{"formula": "otherwise H-terminated Si(110)", "case": "band of the Si-H stretch of SiH2 bonded to Cl and Ge (the lower in wavenumber of 2 such; one mode per cell) at the reacting site after the step SiH2Cl2(g) → SiH2Cl* + Cl* (at two bonded surface atoms (bare Si and bare Ge)), lateral cell size 1.3 nm²", "xc": "r2SCAN+rVV10", "remark": "the product may have lower forms", "average length of the bonds undergoing the stretching vibration [Å]": 1.483, "Cartesian harmonic force constant k coupling the two atoms along their bond [eV/Å²]": 16.8}